{"formula": "ordered In₀.₈Al₀.₂Sb", "sg": "I4̄", "case": "neutral In self-interstitial (Inᵢ), 40 atoms/cell", "xc": "HSE06 hybrid DFT", "remark": "doubtful: the k-mesh, or the interpolation on it, may be too coarse", "computed widest DOS gap near the Fermi level E_F [eV]": 0.696}
{"formula": "calcium iridium oxide Ca₄IrO₆", "sg": "R3̄c", "case": "Ge-on-O substitution (Ge_O), 1 of 24 replaced", "xc": "HSE06 hybrid DFT", "computed widest DOS gap near the Fermi level E_F [eV]": 1.604, "computed gap between the highest occupied and lowest unoccupied levels [eV]": 0.907, "total spin moment per cell [μ_B]": 2, "maximum atom-resolved spin moment [μ_B]": 0.548}
{"formula": "NaBeP", "sg": "P-6m2", "xc": "DFT-LDA", "remark": "doubtful: it includes the strain energy of another functional's geometry", "heat of formation [eV per atom]": -0.4}
{"formula": "Ga₄B₂N₄AsP", "sg": "Cm", "xc": "DFT (PBEsol)", "remark": "doubtful", "directional harmonic mean hole mass ⟨1/m_h*⟩⁻¹ [m_e]": 0.297}
{"formula": "Ta₂Mo₄BC₃", "sg": "Amm2", "xc": "TM", "remark": "doubtful: the cell and its end members may not have kept one structure", "ΔE_mix vs. P4/mbm TaMo₂B₂ and P4/mbm TaMo₂C₂ [meV atom⁻¹]": 26.40}
{"formula": "Ba2SrInO", "sg": "P4/mmm", "case": "neutral In vacancy, 40-atom cell", "xc": "r2SCAN meta-GGA", "electronic DOS in a window of about ±0.4 eV centered on the Fermi energy [states/eV per atom]": 0.544}
{"formula": "(010) ordered Mg₀.₅Zn₀.₅S surface", "sg": "Pmc2₁", "case": "film thickness 20.3 Å", "xc": "DFT (PBEsol)", "electron affinity [eV]": 3.6}
{"formula": "zirconium zinc indium carbide Zr₄ZnInC₂", "sg": "P6̄m2", "case": "Au-on-Zn substitution (Au_Zn), 1 of 4 replaced", "xc": "r2SCAN meta-GGA", "energy of substitution [eV]": -0.8}